Calculated properties

When Sb2Sc2Se3Te3 (#160) (biaxial ε∥ = -0.5%, (0001) plane) is calculated with HSE06+D3, the lattice strain perpendicular to the (0001) planes is 0.339 %.

We ran PBEsol on NbCo3Ti2 (#123) (remark: without LO-TO splitting) and found that its highest Γ-point phonon frequency is 298 cm-1.

We ran PET-OMAD-S (machine-learned potential) on HfZrV4 (#8) (remark: without LO-TO splitting) and found that its highest Γ-point phonon frequency is 287 cm-1.

We ran r²SCAN on V2Rh3 (#71) and found that its formation energy from the elements is -0.39 eV/atom.